Calculated properties

When the reaction C6H4N3* + H* → benzotriazole at a full inhibitor layer of benzotriazole (bound by benzotriazole + OH* → C6H4N3* + H2O; 2.1 per nm²) on amorphous SiO2 with 4.1 OH per nm² (1.45 nm² cell) is calculated with optB88-vdW//r2SCAN+rVV10 (remark: r2SCAN+rVV10 missed its lab check on layers' densities and losses; one patch of a glass that a learned potential made; the saddle covers only part of the step; the slab has a lower form), the ΔE‡ is 1.80 eV.

We ran ωB97M-V//ωB97X-D3(BJ) on the pre-reaction complex of the gas-phase oxidative addition NiCl2 + SiH4 → NiH(SiH3)Cl2 (S = 1) (remark: not checked against measurements) and found that its relative enthalpy at 298 K (vs. separated reactants) is -25.4 kJ mol⁻¹.

When V_Si near the 4H-SiC/SiO2 interface, SiO2 on both polar faces (z = 5.8 Å on the 4H-SiC side of interface 1 (Si-face (0001) 4H-SiC against SiO2), bonded to 4 C atoms) is calculated with TASK (remark: one site in one model; the defect moves or rebonds away from this site; the same calculation in HSE06 missed its lab check), the trap energy ET − EV for the +2/+1 transition, with EV of 4H-SiC is 1.12 eV, the trap energy ET − EV for the +1/0 transition, with EV of 4H-SiC is 1.80 eV and the trap energy ET − EV for the 0/-2 transition, with EV of 4H-SiC is 1.73 eV.

When the ligand transfer F* + Hhfac → hfac* + HF, which hands hfac to a top Al atom (originally bonded to 3 O and 3 F) on fluorinated α-Al2O3(0001), with 15.3 F per nm² (1.37 nm² cell) is calculated with HSE06-D3(BJ)//r2SCAN+rVV10 (remark: not checked against measurements), the reactant adsorption energy before reaction (negative means binding) is -0.48 eV and the ΔE_rxn (separated reactants → separated products, lowest-energy surface configuration found) is 1.60 eV.

When C on O's site next to W on Hf's site in monoclinic HfO2 [P21/c] (charge 0, at a 3-fold site of O, C1 symmetry, local vibrational mode: the only one, mainly a stretch of W-C) is calculated with RPBE at r2SCAN's lattice (remark: its lab check passed, but had no case like this), the harmonic wavenumber is 1101 cm-1.

We ran ωB97M(2)//PBE0-D3(BJ) on the gas-phase reaction Ru(MeCp)(dmpd) + H2 → Ru(MeCp)H + Hdmpd (dmpd: 2,4-dimethylpentadienyl) (remark: not checked against measurements; the saddle lies below the separated products; oxidative addition wasn't searched) and found that its apparent enthalpy barrier of the single step at 298 K, relative to infinitely separated reactants is 197.5 kJ mol⁻¹.

When the elementary step Mo(NH)F5* + H* → Mo(NH)F4* + HF* on β-Mo2N(001) with mixed Mo/N termination is calculated with r2SCAN+rVV10//rev-vdW-DF2 (remark: this method puts whole depositions too far uphill; may include the slab's own magnetism), the reaction energy at infinite separation of the adsorbed species is -0.64 eV.

When Ag on Cd's site in wurtzite CdSe [P63mc] (with the pure elements as reservoirs) is calculated with rev-vdW-DF2 with HSE06 band edges (remark: not checked against measurements), the defect formation enthalpy with the Fermi energy at midgap is 1.74 eV and the preferred defect charge q with the electron chemical potential at mid-gap is -1 e.

When the reaction C2H5* → CH3* + CH2* on Si-terminated IrSi(011) (axes b < a < c) is calculated with optB88-vdW//rev-vdW-DF2 (remark: the same calculation in rev-vdW-DF2 missed its lab check), the transition-state energy relative to the adsorbed reactant is 2.05 eV.

When a free pair of neutral calcium and scandium atoms (lowest state identified, negative values mean the scandium end is negative) is calculated with scalar-relativistic r2SCAN, the dipole moment at R = 1.8 Å is -1.10 D, the dipole moment at R = 2 Å is -2.88 D, the dipole moment at R = 2.2 Å is -2.33 D, the dipole moment at R = 2.4 Å is -1.48 D, the dipole moment at R = 2.6 Å is 0.05 D and the dipole moment at R = 2.8 Å is -0.25 D.

When an inhibitor layer of 1-hexene (bound by BuCHCH2 → C6H11* + ½ H2) on clean ruthenium (0001) surface (1.57 nm² supercell) is calculated with RPBE//r2SCAN+rVV10 (remark: r2SCAN+rVV10 missed its lab check on layers' densities and losses), the differential reaction energy per molecule between coverages of 0 and 0.6 nm⁻² is 0.03 eV, the differential reaction energy per molecule between coverages of 0.6 and 1.3 nm⁻² is 0.13 eV, the differential reaction energy per molecule between coverages of 1.3 and 1.9 nm⁻² is 0.14 eV, the differential reaction energy per molecule between coverages of 1.9 and 2.5 nm⁻² is 0.29 eV, the differential reaction energy per molecule between coverages of 2.5 and 3.2 nm⁻² is 0.29 eV and the differential reaction energy per molecule between coverages of 3.2 and 3.8 nm⁻² is 0.85 eV.

When gaseous HfI(NMe2)2 (name: bis(dimethylamido)iodohafnium) is calculated with ωB97M-V//ωB97X-D3(BJ), the energy of the optimised cation relative to the vertically ionised molecule is -0.18 eV and the energy change on structural relaxation of the anion after vertical electron attachment is -0.10 eV.

We ran PBEsol ΔSCF on r2SCAN geometries on an interstitial H atom (H(i)) in hexagonal lanthanum oxide [P-3m1, #164] (charge -1, atom: O with 4 La at 2.36 to 2.48 Å, 4.6 Å from the defect) (remark: such values missed their lab check) and found that its oxygen 1s core-electron binding energy minus its value at the same site in the defect-free lattice is -0.14 eV and its O 1s core-level binding energy shift relative to the average over O sites in the perfect crystal is -0.01 eV.

When N on O's site in amorphous InGaZnO4 (cooled at 270 K/ps) is calculated with HISS (remark: a learned potential made the glass; not checked against measurements, and a related check on crystals missed; the sites that gave a value needn't be typical), the σ(ΔE_rxn) over sites for filling V_O from ½N2 (q = 0 → -1, EF = EC) is 0.59 eV and the σ(ΔE_rxn) over sites for filling V_O from ½N2 (q = +2 → -1, EF = EC) is 1.08 eV.

We ran ωB97X-D3(BJ) on gaseous Co(EtCp) (name: (ethylcyclopentadienyl)cobalt) and found that its vibrational zero-point energy is 3.813 eV.

When rock salt Al0.75Sc0.25N with Ca on 4.17% of the cation sites and Zr on 4.17% of the cation sites (stress-free, one quasi-random Al32Sc12Zr2Ca2N48 cell) is calculated with r2SCAN+rVV10 (remark: not checked against measurements), the unit-cell parameter a is 4.236 Å.

We ran HSE06 on r2SCAN+rVV10 geometries on rutile TiO2 with 2 La for Ti and 1 O vacancy in 8 formula units (lowest arrangement found, (001) film at +2% biaxial strain, space group P1) (remark: not checked against measurements; the rutile cell is partly reconstructed) and found that its calculated energy band gap is 4.3 eV.

We ran r2SCAN on r2SCAN+rVV10 geometries on an O atom (bonded to C and Al, and to Si of the surface) of intact adsorbed AlMe2(OiPr) on bare Si(100) slab with p(2×2) dimer buckling (adsorption density 0.85 nm⁻²) (remark: at best metastable, as a reacted form is lower) and found that its atoms-in-molecules (AIM) charge on O in the ground state is -1.47 e, its Bader charge of O with the core hole (hole charge included) is -0.89 e and its ΔN_Bader of the adsorbate (core-hole state minus ground state, overestimates charge transfer) is 0.20.

We ran r2SCAN+rVV10 on one Cl2 molecule in glassy phosphosilicate network of composition Si32P4O74 with 0.125 P atoms per Si (transition state at a single cell's bottleneck: centre to nearest atom of the empty glass 2.1 Å, shortest guest–glass separation Cl···O 2.73 Å) (remark: the glass is a bond-switching model; what the saddle joins is unconfirmed; the top is approximate, as no saddle converged) and found that its molecular Bader charge is 0.03 e, its bond length of the molecule is 1.980 Å, its largest shift in position of a host atom is 0.71 Å and its energy cost of deforming the glass is 0.86 eV.

When *PF2O → *PFO + *F over Rh(111) is calculated with rev-vdW-DF2 (remark: not checked against measurements), the reaction energy at infinite separation of the adsorbed species is 0.55 eV.

When randomly placed Mo atoms on Al sites in RuAl [Pm-3m] (11.8 per 100 lattice sites, or 24% of the Al sites) is calculated with PBEsol, the typical Mo–Mo NN distance is 3.10 Å, the typical interatomic distance from molybdenum to the closest aluminum atom is 2.95 Å, the typical interatomic distance from molybdenum to the closest ruthenium atom is 2.53 Å, the typical Al–Al NN distance is 2.96 Å, the typical interatomic distance from aluminum to the closest ruthenium atom is 2.57 Å and the typical Ru–Ru NN distance is 2.98 Å.

When the reactant complex of the gas-phase oxidative addition RhCp(CO) + H2O → RhHCp(OH)(CO) (spin-zero state) is calculated with ωB97X-D3(BJ), the S_rel (298 K, 1 bar, separated reactants as zero) is -142.6 J/(mol K) and the sum of Hirshfeld charges on the atoms of the first reactant is -0.18 e.

When a free-standing 0.64 nm thick (001) film of TiSi2 [Fddd] (with a the shortest axis and c the longest, 3 atomic layers, with 5.1 O atoms/nm² adsorbed in an ordered layer on the top face) is calculated with r2SCAN, the O height above the topmost atom of the film is 1.08 Å, the closest contact distance from adsorbed oxygen to any silicon atom is 1.70 Å and the closest contact distance from adsorbed oxygen to any titanium atom is 1.90 Å.

We ran optB88-vdW on rev-vdW-DF2 geometries on an ordered monolayer of the thiol C12H23F3S (R-SH → RS* + ½ H2, R = 12,12,12-trifluorododecyl) on bare Cu(111) substrate (4.55 molecules per square nanometre, with 1 in the computational cell) (remark: not checked against measurements; noisy by about 0.05 eV) and found that its substrate workfunction (WF) before SAM deposition is 5.09 eV.